Computed values

## aminated monoclinic HfO2(001) with 3.8 bridging NH2 and 3.8 bridging OH per nm², band of the rock of NH2 bonded to two Hf (3 modes per cell) at the reacting site before the step N-H* + HfCl4 → N-HfCl3* + HCl, in-plane cell area of 1.1 nm²
rev-vdW-DF2 results
remark: not checked against measurements
per-cell infrared absorption intensity for light polarized normal to the surface: 1.6 km/mol

## α-quartz SiO2(10-10) with 7.6 vicinal silanols per nm², after adsorbing 3.1 HF per nm², 1.31 nm² cell
r²SCAN+rVV10 results
remark: from a provisional projection
average F–Si ICOHP of added F bonded to 1 Si: -8.96 eV
mean BO(F–Si) by ICOBI, added F bonded to 1 Si: 0.65